Computed values

Compound  System  Functional  Remark  Net Bader charge on the adsorbate [e]  Vacuum level shift on adsorption [eV]
aniline adsorbed on amorphous SiO2 with 4.1 F per nm²  adsorbed as the whole molecule, 0.69 per square nanometre  r2SCAN+rVV10  one small patch, and a learned potential made the glass; the surface is metastable, as it has a lower form  0.04  -0.22